Relaxed structures from a DFT study of the aqueous equilibrium [Ru(H2O)6]²⁺ + Br⁻ ⇌ [RuBr(H2O)5]⁺ + H2O

They can include metastable forms and fragments. Learned potentials proposed many of the starting structures.

A dissolved species (1 Br, 10 H, 5 O and 1 Ru atoms, charge +1, singlet), relaxed in B3LYP-D4 in a continuum of water:
17
pbc="F F F"
Ru -0.056 0.189 -0.063
Br -0.136 2.612 -0.859
O -1.142 0.709 1.709
O 1.822 0.536 0.9
O 0.968 -0.416 -1.845
O 0.022 -1.858 0.659
O -1.928 -0.239 -1.013
H 1.839 0.264 1.834
H 1.87 -0.737 -1.675
H -1.844 -0.863 -1.754
H 0.597 -2.433 0.128
H -1.313 1.666 1.752
H -2.329 0.557 -1.4
H 2.058 1.479 0.907
H 1.079 0.327 -2.462
H -0.663 0.503 2.529
H -0.845 -2.297 0.652

A dissolved species (1 Br, 10 H, 5 O and 1 Ru atoms, charge +1, singlet), relaxed in B3LYP-D4 in a continuum of water:
17
pbc="F F F"
Ru 0.041 -0.077 -0.201
Br 0.679 -1.806 -1.963
O 1.856 1.004 -0.558
O 1.043 -1.215 1.311
O -1.825 -1.067 0.141
O -0.917 1.155 -1.67
O -0.54 1.369 1.311
H 0.466 -1.487 2.046
H -1.886 1.142 -1.594
H -0.626 2.272 0.961
H 2.386 0.588 -1.26
H -2.038 -1.189 1.081
H 2.443 1.028 0.216
H -1.843 -1.96 -0.243
H 1.4 -2.046 0.952
H 0.096 1.445 2.043
H -0.735 0.843 -2.574

A dissolved species (1 Br, 10 H, 5 O and 1 Ru atoms, charge +1, singlet), relaxed in B3LYP-D4 in a continuum of water:
17
pbc="F F F"
Ru -0.05 -0.12 -0.179
Br -1.108 -2.183 -1.237
O 1.915 -0.76 -0.744
O -0.18 0.939 -2.039
O 0.176 -1.15 1.683
O 0.819 1.668 0.7
O -1.987 0.619 0.358
H -0.175 -2.056 1.628
H 2.437 -1.076 0.013
H -2.074 0.835 1.302
H 1.695 1.88 0.336
H -0.762 1.717 -1.992
H 0.958 1.603 1.66
H -0.565 0.38 -2.736
H -0.309 -0.738 2.418
H -2.679 -0.043 0.185
H 1.886 -1.514 -1.358

A dissolved species (1 Br, 10 H, 5 O and 1 Ru atoms, charge +1, singlet), relaxed in B3LYP-D4 in a continuum of water:
17
pbc="F F F"
Ru 0.072 -0.017 -0.239
Br 0.046 1.308 -2.417
O -0.567 -1.782 -1.275
O 0.114 -1.17 1.602
O 0.787 1.692 0.834
O 2.098 -0.622 -0.598
O -1.971 0.491 0.143
H -1.41 -2.135 -0.944
H -0.724 -1.602 -2.218
H 0.536 -0.7 2.341
H -0.771 -1.405 1.929
H 0.191 1.983 1.544
H 0.878 2.464 0.249
H 2.443 -0.237 -1.422
H 2.713 -0.325 0.093
H -2.092 1.018 0.951
H -2.341 1.038 -0.571

A dissolved species with 12 outer waters (1 Br, 34 H, 17 O and 1 Ru atoms, charge +1, singlet), relaxed in B3LYP-D4 in a continuum of water:
53
pbc="F F F"
Ru -0.499 -0.055 -0.401
Br 0.04 -2.085 -1.931
O 1.454 0.826 -0.626
O 0.109 -1.076 1.403
O -2.503 -0.835 -0.241
O -1.156 1.112 -2.082
O -1.017 1.59 0.918
H -0.651 -1.435 1.927
H -1.926 0.686 -2.532
H -1.073 2.446 0.414
H 1.938 0.461 -1.404
H -2.97 -0.416 0.52
H 2.096 0.769 0.141
H -2.489 -1.808 -0.036
H 0.723 -1.835 1.248
H -0.338 1.689 1.625
H -0.461 1.297 -2.77
O 0.819 1.861 -3.769
H 1.486 1.153 -3.645
H 1.113 2.566 -3.154
O -3.219 0.454 2.042
H -2.497 1.069 1.767
H -3.988 0.998 2.267
O 0.881 1.105 2.845
H 0.661 1.103 3.789
H 0.652 0.206 2.507
O 1.802 -3.056 0.659
H 1.449 -3.017 -0.257
H 1.644 -3.964 0.962
O 4.148 -1.75 1.348
H 4.441 -2.116 2.196
H 3.357 -2.282 1.099
O -1.254 3.605 -0.833
H -0.306 3.793 -1.016
H -1.432 2.846 -1.431
O 3.21 0.832 1.365
H 3.553 -0.09 1.454
H 2.567 0.955 2.094
O -3.377 -0.279 -2.787
H -3.266 -0.56 -1.849
H -4.186 0.256 -2.799
O -2.365 -3.415 0.554
H -1.485 -3.698 0.257
H -2.232 -3.096 1.473
O 1.431 3.443 -1.502
H 1.514 2.556 -1.075
H 2.237 3.929 -1.272
O 2.504 -0.217 -2.934
H 1.963 -1.032 -2.864
H 3.42 -0.508 -3.068
O -2.036 -1.888 2.851
H -2.568 -1.064 2.751
H -1.918 -2.028 3.802
